Calculated properties

r²SCAN gives C15 YNi2 a net magnetization of 0.00 Bohr magnetons per atom.
r²SCAN predicts that FeIr8 intermetallic in I4/mmm, No. 139 has an average vacancy-set energy of 1.72 eV.
r²SCAN predicts that GeSb4Se8 in F-43m, No. 216 (temperature: 300, carriers: electrons, doping: 19) has a thermoelectric power factor (PF) anisotropy ratio, best/worst axis, with electron doping optimised for the best axis (AMSET, T = 300 K) of 1.0, a peak dimensionless figure of merit for electron carriers at 300 K with an assumed phonon thermal conductivity κ_ph of 0.65, an electron deformation potential of 1.6 eV and an ε_inf specified in the AMSET settings of 12.2.
r²SCAN gives CsAs3O8 in C2/c, No. 15 a density of 4.56 g/cc, a decomposition energy ΔE_d (compound minus competing phases) of -50 meV per atom and an E_coh per atom of 4.12 eV per atom.
r²SCAN predicts that TaIr2Zn intermetallic in I4/mmm, No. 139 has a maximum local magnetic moment of 0.46 μB, a μ_0M_s of 0.00 T and an absolute spin polarisation at the Fermi level of 0.00 %.
r²SCAN gives Sm3Ru2Ga3 in Cmcm a density of 8.54 g/cc, a decomposition energy ΔE_d (compound minus competing phases) of 0 meV per atom and a density of states at the Fermi energy of 0.47 per eV per atom.
RPBE gives MgCuZn intermetallic in Imma, No. 74 a ΔE_N (RPBE) of 0.29 eV.
r²SCAN predicts that Ga4Al2O9 (gallium aluminum oxide) in P-3c1, No. 165 has a theoretical lowest direct bandgap of 4.64 eV.
r2SCAN+rVV10 predicts that NaBi3Se5 (sodium bismuth selenide) in C2/m, No. 12 has a net magnetization of 0.00 Bohr magnetons per atom.
r²SCAN predicts that Li2BeSiO4 in Pc, No. 7 has a density of 2.71 g/cc, a decomposition energy ΔE_d (compound minus competing phases) of -37 meV per atom and an E_coh per atom of 5.69 eV per atom. As measured, Li2BeSiO4 (Pc) has a density of 2.69 g/cm³ (liberite, measured specific gravity).
r²SCAN predicts that C54-TiSi2 (face: (0 0 1), rich: Si) has a surface energy of the most stable (001) termination in the Si-rich limit of 1.85 J/m^2.
r2SCAN+rVV10 gives LuRhGe2 (lutetium rhodium germanide) in Immm, No. 71 a theoretical band gap of 0.00 eV.